Within r2SCAN, the (010) surface of CuLa₆Se₅ in C2/m, #12 (19.1 Å thick film) is found to have a γ_surf of 0.87 J m⁻².
Within MACE-MPA-0 (machine-learned potential), the (101) surface of BaIn₂Te₄ in P4/nbm, #125 (10.9 Å thick film) is found to have a γ_surf of 0.32 J m⁻².
Within HSE06, the (001) surface of orthorhombic LuFeO3 in Pnma (10.1 Å film) is found to have a γ_surf of 1.32 J m⁻².
The (11-20) surface of Ta4AuC2As in P-6m2 (8.1 Å film) was studied in HSE06 (remark: doubtful: it includes the strain energy of another functional's geometry), where its γ_surf equals 2.61 J m⁻².
The (100) surface of famatinite-type Ga₃InN₄ (6.9 Å thick film) was studied in MACE-MPA-0 (machine-learned potential), where its γ_surf equals 1.98 J m⁻².
Within r2SCAN, the (100) surface of PbFCl-type FHoS (7.5 Å thick film) (remark: doubtful: the cell isn't fully relaxed) is found to have a γ_surf of -0.22 J m⁻².
Within r²SCAN+SOC, the (110) surface of MoRhTaTi in F-43m, #216 (11.1 Å thick film) is found to have a γ_surf of 2.74 J m⁻².
Within PBEsol, the (100) surface of Al₃Pd in Pnma, #62 (10.1 Å thick film) (remark: doubtful: the cells may differ in a second way, such as a distortion that only some of them made, so their differences needn't come from the stated change) is found to have a γ_surf of 1.51 J m⁻².
The (110) surface of Cr₃W in Fm-3m, #225 (4.1 Å thick film) was studied in HSE06 (remark: doubtful: it includes the strain energy of another functional's geometry), where its γ_surf equals 3.52 J m⁻².
The (10-10) surface of ZrPo in P63/mmc (16.3 Å film) was studied in r²SCAN+SOC (remark: doubtful: it includes the strain energy of another functional's geometry), where its γ_surf equals 0.55 J m⁻².
The (11-20) surface of F₆PdZn in R-3, #148 (10.0 Å thick film) was studied in r2SCAN, where its γ_surf equals 0.80 J m⁻².
Within SevenNet-l3i5 (machine-learned potential), the (11-20) surface of Eu₂IP in R-3m, #166 (4.3 Å thick film) is found to have a γ_surf of 0.55 J m⁻².
The (11-20) surface of TiNbMo in P3m1 (4.5 Å film) was studied in HSE06 (remark: doubtful: it includes the strain energy of another functional's geometry), where its γ_surf equals 2.45 J m⁻².
Within PBEsol, the (11-20) surface of CGaNb₂ in R-3m, #166 (4.7 Å thick film) is found to have a γ_surf of 2.61 J m⁻².
Within PBEsol, the (100) surface of Ba₄LaO₅ in I4, #79 (8.5 Å thick film) is found to have a γ_surf of 0.51 J m⁻².
The (100) surface of BeHg₃S₄ in I-42m, #121 (8.4 Å thick film) was studied in PET-OMat-S (machine-learned potential), where its γ_surf equals 0.45 J m⁻².
The (10-10) surface of Cu₄Ge₂Ti₃ in P-62m, #189 (21.2 Å thick film) was studied in HSE06 (remark: doubtful: it includes the strain energy of another functional's geometry), where its γ_surf equals 2.06 J m⁻².
The (010) surface of CaGa₂Sr in Amm2, #38 (4.1 Å thick film) was studied in LDA (remark: doubtful: it includes the strain energy of another functional's geometry), where its γ_surf equals 0.82 J m⁻².
The (110) surface of AuFePt₂ in P4/mmm, #123 (3.9 Å thick film) was studied in r²SCAN+SOC (remark: doubtful: it includes the strain energy of another functional's geometry), where its γ_surf equals 1.83 J m⁻².
Within r2SCAN, the (001) surface of RuSn₂Y in Cmcm, #63 (7.4 Å thick film) is found to have a γ_surf of 1.19 J m⁻².
The (010) surface of BiSe₃Sn in P2₁/m, #11 (8.1 Å thick film) was studied in LDA (remark: doubtful: it includes the strain energy of another functional's geometry), where its γ_surf equals 0.38 J m⁻².
Within HISS, the (11-20) surface of OSc₂Zr in P6₃/mmc, #194 (7.9 Å thick film) (remark: doubtful: it includes the strain energy of another functional's geometry) is found to have a γ_surf of 1.42 J m⁻².
The (010) surface of Al₃CuY₂ in Cm, #8 (4.4 Å thick film) was studied in MACE-MPA-0 (machine-learned potential), where its γ_surf equals 1.19 J m⁻².
Within PBEsol, the (001) surface of HfS₂ in Fd-3m, #227 (10.2 Å thick film) is found to have a γ_surf of 0.61 J m⁻².